Calculated properties

[r2SCAN+rVV10] unsupported 10-cation-layer (110) slab cleaved from ferroelectric o-Hf0.5Zr0.5O2 (Pca21), polarization along the c axis, alternating Hf/Zr layers, bare surfaces (remark: not checked against measurements): mean nearest-neighbor cation–anion distance in cation layer 1 from the surface (two-face average) = 2.069 Å, mean nearest-neighbor cation–anion distance in cation layer 2 from the surface (two-face average) = 2.132 Å, mean nearest-neighbor cation–anion distance in cation layer 3 from the surface (two-face average) = 2.135 Å, mean nearest-neighbor cation–anion distance in cation layer 4 from the surface (two-face average) = 2.140 Å, mean nearest-neighbor cation–anion distance in cation layer 5 from the surface (two-face average) = 2.139 Å
[r2SCAN+rVV10] freestanding (0001)-oriented film of wurtzite AlN (P63mc, 6 cation layers thick), 2×2 periodicity, ion pairs adsorbed at 2 per 33 Å², NH2⁻ on the positive side and H⁺ on the negative side (remark: not checked against measurements): layer-averaged bond length for cation layer 1 (layer 1 at the positive polar face) = 1.884 Å, layer-averaged bond length for cation layer 2 (layer 1 at the positive polar face) = 1.868 Å, layer-averaged bond length for cation layer 3 (layer 1 at the positive polar face) = 1.867 Å, layer-averaged bond length for cation layer 4 (layer 1 at the positive polar face) = 1.871 Å, layer-averaged bond length for cation layer 5 (layer 1 at the positive polar face) = 1.870 Å, layer-averaged bond length for cation layer 6 (layer 1 at the positive polar face) = 1.859 Å
[r2SCAN+rVV10] free-standing HfO2 slab (parent phase: tetragonal P42/nmc, orientation: (101), cation layers: 6), indexing cell: 3.6 × 3.6 × 5.2 Å, adsorbates: none (remark: not checked against measurements): mean nearest-neighbor cation–anion distance in cation layer 1 from the surface (two-face average) = 2.155 Å, mean nearest-neighbor cation–anion distance in cation layer 2 from the surface (two-face average) = 2.149 Å, mean nearest-neighbor cation–anion distance in cation layer 3 from the surface (two-face average) = 2.148 Å
[r2SCAN+rVV10] isolated Al2O3(100) slab of 4 cation layers built from the θ phase (C2/m), indexing cell: 11.8 × 2.9 × 5.6 Å, adsorbates: none (remark: not checked against measurements): mean nearest-neighbor cation–anion distance in cation layer 1 from the surface (two-face average) = 1.839 Å, mean nearest-neighbor cation–anion distance in cation layer 2 from the surface (two-face average) = 1.849 Å
[r2SCAN+rVV10] unsupported 4-cation-layer (010) slab cleaved from ferroelectric o-ZrO2 (Pca21), polar direction c, at the film's own equilibrium in-plane lattice, areas of the bulk-truncated cell, no surface passivation (remark: not checked against measurements): mean nearest-neighbor cation–anion distance in cation layer 1 from the surface (two-face average) = 2.087 Å, mean nearest-neighbor cation–anion distance in cation layer 2 from the surface (two-face average) = 2.153 Å
[r2SCAN+rVV10] freestanding anatase (I41/amd) TiO2 (001) slab with 6 cation layers, 2×2 cell, with 1 × (O replaced by 2 Cl) on each face per 57 Å² cell (remark: not checked against measurements): mean nearest-neighbor cation–anion distance in cation layer 1 from the surface (two-face average) = 1.930 Å, mean nearest-neighbor cation–anion distance in cation layer 2 from the surface (two-face average) = 1.941 Å, mean nearest-neighbor cation–anion distance in cation layer 3 from the surface (two-face average) = 1.945 Å
[r2SCAN+rVV10] freestanding (111)-oriented cubic fluorite CeO2 (Fm-3m) film 5 cation layers thick, adsorbate density 3 H2O/51 Å² on each face (remark: not checked against measurements; sensitive to the arrangement of H): average bond distance in metal layer 1 counting from the face with the higher vacuum energy = 2.338 Å, average bond distance in metal layer 2 counting from the face with the higher vacuum energy = 2.349 Å, average bond distance in metal layer 3 counting from the face with the higher vacuum energy = 2.350 Å, average bond distance in metal layer 4 counting from the face with the higher vacuum energy = 2.349 Å, average bond distance in metal layer 5 counting from the face with the higher vacuum energy = 2.336 Å
[r2SCAN+rVV10] freestanding (10-10)-oriented film of wurtzite GaN (P63mc, 6 cation layers thick), 2×1 supercell, 2 HF adsorbed on each surface per 33 Å² cell (remark: not checked against measurements): mean nearest-neighbor cation–anion distance in cation layer 1 from the surface (two-face average) = 1.918 Å, mean nearest-neighbor cation–anion distance in cation layer 2 from the surface (two-face average) = 1.948 Å, mean nearest-neighbor cation–anion distance in cation layer 3 from the surface (two-face average) = 1.948 Å
[r2SCAN+rVV10] a free-standing (0001) film of 6 cation layers cut from wurtzite (P63mc) ZnO, 2×2 cell, with 2 × (NH2⁻ added on the positive face and H⁺ added on the negative face) per 36 Å² cell (remark: not checked against measurements): layer-averaged bond length for cation layer 1 (layer 1 at the positive polar face) = 2.016 Å, layer-averaged bond length for cation layer 2 (layer 1 at the positive polar face) = 1.975 Å, layer-averaged bond length for cation layer 3 (layer 1 at the positive polar face) = 1.972 Å, layer-averaged bond length for cation layer 4 (layer 1 at the positive polar face) = 1.971 Å, layer-averaged bond length for cation layer 5 (layer 1 at the positive polar face) = 1.972 Å, layer-averaged bond length for cation layer 6 (layer 1 at the positive polar face) = 1.956 Å
[r2SCAN+rVV10] 8-cation-layer free-standing (100) slab of α-PbO2-structured SnO2 (Pbcn), indexing cell: 4.7 × 5.7 × 5.2 Å, adsorbates: none (remark: not checked against measurements): mean nearest-neighbor cation–anion distance in cation layer 1 from the surface (two-face average) = 2.022 Å, mean nearest-neighbor cation–anion distance in cation layer 2 from the surface (two-face average) = 2.059 Å, mean nearest-neighbor cation–anion distance in cation layer 3 from the surface (two-face average) = 2.062 Å, mean nearest-neighbor cation–anion distance in cation layer 4 from the surface (two-face average) = 2.062 Å